crystal  symmetry  functional  volume [Å³ per atom]
MnNi5Zn6  Immm  PBEsol  11.7